Simulation summary

TiSnPtS6 in P3m1, #156, on the lattice of HfSnPtS6; r²SCAN+D3(BJ) (remark: without LO-TO splitting); top zone-centre optical mode 367 cm-1
SnSi6C in P3m1, #156, at 10 GPa; PET-MAD-S 1.6 (machine-learned potential) (remark: without LO-TO splitting); top zone-centre optical mode 673 cm-1
Ag2GaSn in P4/mmm, #123; GGA-PBEsol (remark: without LO-TO splitting); top zone-centre optical mode 146 cm-1
InGa5As3Sb3 in P3m1, #156, +0.8% biaxial strain in the (0001) plane; GGA-PBEsol (remark: without LO-TO splitting); top zone-centre optical mode 250 cm-1
SrOs2O6 in P-31m, #162, +1.5% biaxial strain in the (0001) plane; r²SCAN (remark: without LO-TO splitting); top zone-centre optical mode 677 cm-1
In4Al3Sb3As4 in R3m, on the lattice of In4Ga3Sb3As4; PET-OMat-S (machine-learned potential) (remark: without LO-TO splitting); top zone-centre optical mode 340 cm-1
Sr2RuGa in R3m, +1.5% biaxial strain in the (0001) plane; HSE (remark: without LO-TO splitting); top zone-centre optical mode 224 cm-1
PCl2Br in P1, #1; rVV10 (remark: without LO-TO splitting); top zone-centre optical mode 429 cm-1